Simulation summary

Task: estimate the isotropic Eliashberg theory in r²SCAN result for Al$_{2}$GaY$_{5}$Si$_{7}$ [P$\bar{6}$m2, No. 187].
Answer: isotropic Migdal–Eliashberg critical temperature 5.4 K

Q: What does isotropic Eliashberg theory in PBEsol give for Sn$_{2}$NiAc [Cmcm, No. 63]?
A: The isotropic Migdal–Eliashberg critical temperature is 0.0 K.